HSEsol predicts that Re on Ga's site in wurtzite GaN (P63mc) (in its lowest form at each charge) (remark: not checked against measurements) has a lowest eigenvalue of the elastic dipole tensor in charge state +2, with the Fermi level at the VBM (positive for lattice expansion) of 1.2 eV, an intermediate principal value of the force dipole tensor (elastic dipole, positive for dilation of the crystal) in the +2 charge state, E_F at the valence band top of 9.9 eV and a largest principal value of the elastic dipole tensor in charge state +2 with the Fermi level at the VBM (positive for lattice expansion) of 9.9 eV.
DD-r²SCAN predicts that Zr on Al's site next to a vacancy of Al in wurtzite AlN (P63mc) (in its lowest form at each charge) (remark: not checked against measurements) has a P_min (q = 0), lowest principal value of the elastic dipole tensor P_ij (P > 0 for expansion) of 3.5 eV, an intermediate eigenvalue of the elastic dipole tensor in charge state 0 (positive for lattice expansion) of 20.5 eV and an elastic dipole tensor, max. principal value (q = 0, > 0 for expansion) of 20.7 eV.
RPBE predicts that Sb on Ta's site in θ-TaN (P-6m2) (remark: not checked against measurements) has a lowest principal value of the force dipole tensor (positive when it dilates the crystal) of 7.8 eV, an intermediate eigenvalue of the elastic dipole tensor (positive for lattice expansion) of 7.8 eV and a largest principal value of the elastic dipole tensor (positive for lattice expansion) of 17.7 eV.
PBEsol gives silver at an interstitial site (Agᵢ) in o-HfO₂ (Pca2₁, #29) (in the lowest-energy configuration along its migration path) (remark: a rival form or path lies close; the supercell may bias an open shell's anisotropy; not checked against measurements) a P_min (q = 0), lowest principal value of the elastic dipole tensor P_ij (P > 0 for expansion) of 15.7 eV, an intermediate eigenvalue of the elastic dipole tensor in charge state 0 (positive for lattice expansion) of 23.5 eV and an elastic dipole tensor, max. principal value (q = 0, > 0 for expansion) of 30.8 eV.
HSE06 gives an oxygen vacancy (V(O)) in hexagonal GeO₂ (charge-state-specific ground-state geometry) (remark: not checked against measurements) a P_min (q = 0), lowest principal value of the elastic dipole tensor P_ij (P > 0 for expansion) of -6.9 eV, an intermediate eigenvalue of the elastic dipole tensor in charge state 0 (positive for lattice expansion) of -1.4 eV and an elastic dipole tensor, max. principal value (q = 0, > 0 for expansion) of 0.4 eV.
HSE06 gives a silicon vacancy (V(Si)) in β-Si₃N₄ (charge-state-specific ground-state geometry) (remark: not checked against measurements) a lowest eigenvalue of the elastic dipole tensor in charge state -2, with the Fermi level at the VBM (positive for lattice expansion) of -10.4 eV, an intermediate principal value of the force dipole tensor (elastic dipole, positive for dilation of the crystal) in the -2 charge state, E_F at the valence band top of 0.5 eV and a largest principal value of the elastic dipole tensor in charge state -2 with the Fermi level at the VBM (positive for lattice expansion) of 4.7 eV.
DD-r²SCAN predicts that a silicon interstitial (Siᵢ) in 4H-SiC (charge-state-specific ground-state geometry) (remark: not checked against measurements) has a lowest eigenvalue of the elastic dipole tensor in charge state -2, with the Fermi level at the VBM (positive for lattice expansion) of 17.5 eV, an intermediate principal value of the force dipole tensor (elastic dipole, positive for dilation of the crystal) in the -2 charge state, E_F at the valence band top of 28.6 eV and a largest principal value of the elastic dipole tensor in charge state -2 with the Fermi level at the VBM (positive for lattice expansion) of 47.7 eV.
r2SCAN gives the magnesium–vacancy complex (Mg(Zr)–V(O)) in m-ZrO₂ (charge-state-specific ground-state geometry) (remark: the supercell may bias an open shell's anisotropy; not checked against measurements) a lowest eigenvalue of the elastic dipole tensor in charge state -1, with the Fermi level at the VBM (positive for lattice expansion) of -5.8 eV, an intermediate principal value of the force dipole tensor (elastic dipole, positive for dilation of the crystal) in the -1 charge state, E_F at the valence band top of -3.0 eV and a largest principal value of the elastic dipole tensor in charge state -1 with the Fermi level at the VBM (positive for lattice expansion) of 3.3 eV.
HSE06 gives interstitial Mn in diamond cubic Si (Fd-3m) (in the lowest form on its migration path) (remark: the same calculation in r2SCAN missed its lab check) a lowest eigenvalue of the elastic dipole tensor in charge state +1, with the Fermi level at the VBM (positive for lattice expansion) of 3.8 eV, an intermediate principal value of the force dipole tensor (elastic dipole, positive for dilation of the crystal) in the +1 charge state, E_F at the valence band top of 4.7 eV and a largest principal value of the elastic dipole tensor in charge state +1 with the Fermi level at the VBM (positive for lattice expansion) of 4.7 eV.
DD-r²SCAN predicts that a zinc interstitial (Znᵢ) in ZnO (charge-state-specific ground-state geometry) (remark: not checked against measurements) has a lowest eigenvalue of the elastic dipole tensor in charge state +2, with the Fermi level at the VBM (positive for lattice expansion) of 9.7 eV, an intermediate principal value of the force dipole tensor (elastic dipole, positive for dilation of the crystal) in the +2 charge state, E_F at the valence band top of 14.5 eV and a largest principal value of the elastic dipole tensor in charge state +2 with the Fermi level at the VBM (positive for lattice expansion) of 14.5 eV.
r2SCAN predicts that hydrogen at an interstitial site (Hᵢ) in GaSb (in the lowest-energy configuration along its migration path) (remark: a rival form or path lies close; not checked against measurements) has a lowest eigenvalue of the elastic dipole tensor in charge state +1, with the Fermi level at the VBM (positive for lattice expansion) of 4.5 eV, an intermediate principal value of the force dipole tensor (elastic dipole, positive for dilation of the crystal) in the +1 charge state, E_F at the valence band top of 4.5 eV and a largest principal value of the elastic dipole tensor in charge state +1 with the Fermi level at the VBM (positive for lattice expansion) of 6.9 eV.
r2SCAN predicts that Hf on Al's site in alpha-Al2O3 (R-3c) (in its lowest form at each charge) (remark: not checked against measurements) has a lowest eigenvalue of the elastic dipole tensor in charge state -1, with the Fermi level at the VBM (positive for lattice expansion) of 14.1 eV, an intermediate principal value of the force dipole tensor (elastic dipole, positive for dilation of the crystal) in the -1 charge state, E_F at the valence band top of 34.0 eV and a largest principal value of the elastic dipole tensor in charge state -1 with the Fermi level at the VBM (positive for lattice expansion) of 34.0 eV.
HSE06 predicts that copper substituting for hafnium (Cu(Hf)) in HfZrO₄ (Pc, #7) (ordered alloy, ground-state structure in each charge state) (remark: the supercell may bias an open shell's anisotropy; not checked against measurements) has a lowest eigenvalue of the elastic dipole tensor in charge state -2, with the Fermi level at the VBM (positive for lattice expansion) of -2.6 eV, an intermediate principal value of the force dipole tensor (elastic dipole, positive for dilation of the crystal) in the -2 charge state, E_F at the valence band top of 0.7 eV and a largest principal value of the elastic dipole tensor in charge state -2 with the Fermi level at the VBM (positive for lattice expansion) of 8.3 eV.
r2SCAN predicts that chlorine at an interstitial site (Clᵢ) in β-Ga₂O₃ (C2/m, #12) (in the lowest-energy configuration along its migration path) (remark: a rival form or path lies close; not checked against measurements) has a lowest eigenvalue of the elastic dipole tensor in charge state +1, with the Fermi level at the VBM (positive for lattice expansion) of 15.0 eV, an intermediate principal value of the force dipole tensor (elastic dipole, positive for dilation of the crystal) in the +1 charge state, E_F at the valence band top of 18.2 eV and a largest principal value of the elastic dipole tensor in charge state +1 with the Fermi level at the VBM (positive for lattice expansion) of 36.6 eV.
DD-r²SCAN gives a vanadium substitutional in diamond (C) (charge-state-specific ground-state geometry) a P_min (q = 0), lowest principal value of the elastic dipole tensor P_ij (P > 0 for expansion) of 29.6 eV, an intermediate eigenvalue of the elastic dipole tensor in charge state 0 (positive for lattice expansion) of 29.6 eV and an elastic dipole tensor, max. principal value (q = 0, > 0 for expansion) of 36.6 eV.
HSE06 predicts that zinc substituting for tin (Zn(Sn)) in rutile SnO₂ (P4₂/mnm, #136) (charge-state-specific ground-state geometry) (remark: the supercell may bias an open shell's anisotropy; not checked against measurements) has a lowest eigenvalue of the elastic dipole tensor in charge state -1, with the Fermi level at the VBM (positive for lattice expansion) of 1.9 eV, an intermediate principal value of the force dipole tensor (elastic dipole, positive for dilation of the crystal) in the -1 charge state, E_F at the valence band top of 2.1 eV and a largest principal value of the elastic dipole tensor in charge state -1 with the Fermi level at the VBM (positive for lattice expansion) of 6.8 eV.